Computed values

Task: estimate the DFT (PBEsol) result for W3Mo2N5 [P-6m2].
Answer: near-Fermi-level density of states (DOS, window half-width ≈ 0.4 eV) 0.528 states/eV per atom

Task: estimate the DFT (PBE) result for substitutional phosphorus on the sulfur site (next to 1 Nb and 2 W) in a sheet of NbWS4 (with 6.25% phosphorus).
Answer: near-Fermi-level density of states (DOS, window half-width ≈ 0.4 eV) 0.495 states/eV per atom

Q: What does DFT (PBE) give for VGeO4(010) surface [Cmmm, orthorhombic] (slab thickness = 9.7 Å)?
A: The WF is 5.42 eV.

Task: estimate the DFT (PBEsol) result for RuCoAl2 [P4/mmm].
Answer: lowest zone-center optical phonon frequency (negative if imaginary) 182.7 cm-1

Q: What does rev-vdW-DF2 give for a two-dimensional (2D) nanosheet of NiPO3 [C2/m, monoclinic] (1L nanosheet) (remark: not the ground state)?
A: The magnetic moment per atom is 0.40 μ_B/atom.

Q: What does DFT (r2SCAN) give for ordered Sc0.75Al0.25N(010) surface [C2/m, monoclinic] (slab thickness = 7.8 Å)?
A: The surface energy is 2.89 J/m2.

Q: What does TPSS give for Ba2Zr7O16 [R-3, rhombohedral]?
A: The calculated largest gap near EF is 3.971 eV and the calculated energy gap between occupied and unoccupied states is 3.971 eV.

Task: estimate the DFT (PBE) result for ordered W0.5Mo0.5Si2(110) surface [Cmme, orthorhombic] (slab thickness = 7.9 Å).
Answer: near-Fermi-level density of states (DOS, window half-width ≈ 0.2 eV) 0.454 states/eV per atom

Task: estimate the DFT (PBE) result for ilmenite-type ZnGeO3(11-20) surface (slab thickness = 7.6 Å).
Answer: surface energy 1.02 J/m2

Q: What does DFT (r2SCAN) give for ordered GaAl0.5In0.5O3 [Cm, monoclinic] (remark: doubtful: it includes the strain energy of another functional's geometry)?
A: The ΔH_mix relative to GaAlO3 (Cm) and GaInO3 (Cm) is -27.21 meV per atom.

Task: estimate the rev-vdW-DF2 result for YRu2Si2(100) surface [I4/mmm, tetragonal] (slab thickness = 6.2 Å) (remark: doubtful: the average over energy may be far from the value at the Fermi level itself, and can even change the other way).
Answer: near-Fermi-level density of states (DOS, window half-width ≈ 0.2 eV) 0.685 states/eV per atom

Task: estimate the DFT (PBEsol) result for orthorhombic NiGe(001) surface (slab thickness = 5.7 Å).
Answer: WF 4.39 eV

Task: estimate the DFT (PBEsol) result for Ga6AlAs6Sb [P1, triclinic].
Answer: a-axis lattice constant 4.071 Å, length of lattice vector b 7.041 Å and lattice parameter c 12.20 Å

Q: What does RPBE give for CoFe(010) surface [Cmmm, orthorhombic] (slab thickness = 16.0 Å)?
A: The WF is 4.53 eV.

Task: estimate the DFT (PBEsol) result for ordered In0.8Al0.2P [R3m, rhombohedral].
Answer: C13 39.59 GPa, C33 132.6 GPa, C44 30.04 GPa, Poisson's ratio (Hill) 0.289, Vickers hardness (empirical model) 5.182 GPa and vL (polycrystal) 5.147 km/s

Task: estimate the DFT (PBE) result for BaIn2Al2 [Imm2, orthorhombic].
Answer: near-Fermi-level density of states (DOS, window half-width ≈ 0.4 eV) 0.307 states/eV per atom

Q: What does DFT (PBEsol) give for PbS2 [Ibam, orthorhombic] ((100) biaxial strain, ε∥ = +1%)?
A: The calculated energy gap between occupied and unoccupied states is 0.000 eV.

Task: estimate the DFT (PBEsol) result for ordered PbSe0.6Te0.4 [C2/m, monoclinic].
Answer: average volume per atom 30.2 Å³/atom

Q: What does DFT (PBEsol) give for a neutral Pd-on-Ni antisite in PdNi2 [P-3m1] (27-atom cell)?
A: The near-Fermi-level density of states (DOS, window half-width ≈ 0.4 eV) is 1.471 states/eV per atom, the spin polarization around the Fermi energy is -61.11 %, the total spin moment per cell is 14.6 μB and the maximum local spin moment is 0.753 μB.

Task: estimate the DFT (r2SCAN) result for the (010) surface of Sc3InAlN5 [Cm] (6.7 Å film).
Answer: ionization potential 4.19 eV

Task: estimate the r2SCAN+D3(BJ)-ATM result for In4AlN2Sb3 [R3m, rhombohedral] (remark: doubtful: it includes the strain energy of another functional's geometry).
Answer: formation energy from the elements 0.17 eV/atom

Q: What does DFT (PBE) give for a sheet of V3CrO4Cl4?
A: The magnetic moment per atom is 0.75 μ_B/atom.

Q: What does DFT (PBE) give for TiSn3O8 [C222, orthorhombic]?
A: The a-axis lattice constant is 5.610 Å, the length of lattice vector b is 10.37 Å and the lattice parameter c is 5.614 Å.

Task: estimate the hybrid DFT (HSE06) result for a sheet of SnPtS4.
Answer: ionization potential 6.77 eV